First-principles data

Within r2SCAN+rVV10, the thallium thulium sulfide TlTmS$_2$ (R-3m) is found to have an energy separation ΔE to the next valence band of 1.01 eV.

Pr$_2$GeBr$_2$ (P-3m1) was studied in r2SCAN+rVV10, where its energy separation ΔE to the next valence band equals 0.00 eV.